{"formula": "a-InGaZnO4 cooled at a rate of 3 × 10¹² K/s", "case": "In atom (bonded to 4 O; 3.44 Å from the defect) at an O vacancy holding two H (charge +2; as one H on metal and a hydroxyl; the missing O was bonded to 3 Ga; nearest metals Ga at 1.6 Å, Ga at 2.1 Å, Ga at 2.7 Å, Ga at 2.9 Å and In at 3.4 Å)", "xc": "LAK on r2SCAN geometries", "remark": "such values missed their lab check, which had only other elements; a learned potential made the glass; includes a lasting rearrangement of the glass", "¹¹⁵In quadrupole coupling C_Q (eQV_zz/h) [MHz]": -160}